- AlSb (space group F-43m), Mo on Al's site, with the pure elements as reservoirs: r2SCAN+rVV10 with HSE06 band edges (remark: not checked against measurements) defect formation energy at mid-gap 3.25 eV, lowest-formation-energy charge state at midgap 0.00 e
- MgAl2O4 spinel, Cr interstitial defect, Δμi = 0 for all elements, relative to the elemental phases: r2SCAN with HSE06 band edges (remark: a lower state may be missing; an unsure finite-size correction; not checked against measurements) defect formation energy at mid-gap 3.82 eV, lowest-formation-energy charge state at midgap 3 e
- InAs, Zn interstitial defect, Δμi = 0 for all elements, relative to the elemental phases: rev-vdW-DF2 with HSE06 band edges (remark: a lower state may be missing; not checked against measurements) defect formation energy at mid-gap 0.70 eV, lowest-formation-energy charge state at midgap 2 e
- alpha-As2Te3 (space group C2/m), Zn interstitial defect, Δμi = 0 for all elements, relative to the elemental phases: r2SCAN+rVV10 with HSE06 band edges (remark: a lower state may be missing; not checked against measurements) defect formation energy at mid-gap 0.06 eV, lowest-formation-energy charge state at midgap 2 e
- B4C (space group Cm), Co interstitial defect, Δμi = 0 for all elements, relative to the elemental phases: rev-vdW-DF2 with HSE06 band edges (remark: a lower state may be missing; not checked against measurements) defect formation energy at mid-gap 3.10 eV, lowest-formation-energy charge state at midgap 0.00 e
- In3AlAs4 (space group P-43m), B atom occupying an As lattice site, ordered alloy, chemical potentials referenced to the elemental phases: DFT-HSE06 (remark: not checked against measurements) defect formation energy at mid-gap 3.57 eV, lowest-formation-energy charge state at midgap -2 e, formation energy E_f of the defect with charge -1 for a Fermi level at the top of the valence band 4.17 eV, formation energy E_f of the defect with charge -2 for a Fermi level at the top of the valence band 4.61 eV
- alpha-Ga2O3, B atom occupying a Ga lattice site, Δμi = 0 for all elements, relative to the elemental phases: r2SCAN with HSE06 band edges (remark: not checked against measurements) defect formation energy at mid-gap 0.39 eV, lowest-formation-energy charge state at midgap 0.00 e
- InP, Ir atom occupying an In lattice site, Δμi = 0 for all elements, relative to the elemental phases: r2SCAN+rVV10 with HSE06 band edges (remark: not checked against measurements) defect formation energy at mid-gap 2.00 eV, lowest-formation-energy charge state at midgap 1 e
- wurtzite AlN (space group P63mc), interstitial Mo, with the pure elements as reservoirs: rev-vdW-DF2 with HSE06 band edges (remark: a lower state may be missing; not checked against measurements) defect formation energy at mid-gap 9.09 eV, lowest-formation-energy charge state at midgap 1 e
- MgO, Er atom occupying a Mg lattice site, Δμi = 0 for all elements, relative to the elemental phases: r2SCAN with HSE06 band edges (remark: the guest's 4f shell is frozen; not checked against measurements) defect formation energy at mid-gap -0.44 eV, lowest-formation-energy charge state at midgap 1 e
- GaN, O atom occupying a N lattice site, Δμi = 0 for all elements, relative to the elemental phases: rev-vdW-DF2 with HSE06 band edges (remark: not checked against measurements) defect formation energy at mid-gap -2.45 eV, lowest-formation-energy charge state at midgap 1 e
- anosovite-type Ta3N5, Cr atom occupying a Ta lattice site, occupying 8f with 6 N neighbours averaging 2.09 Å, pure elements as chemical-potential references: DFT-HSE06 (remark: a hybrid suits this metal reservoir poorly; not checked against measurements) defect formation energy at mid-gap 3.79 eV, lowest-formation-energy charge state at midgap -2 e, formation energy E_f of the defect with charge +1 for a Fermi level at the top of the valence band 4.01 eV, formation energy E_f of the defect with charge 0 for a Fermi level at the top of the valence band 4.38 eV, formation energy E_f of the defect with charge -1 for a Fermi level at the top of the valence band 5.07 eV, formation energy E_f of the defect with charge -2 for a Fermi level at the top of the valence band 6.07 eV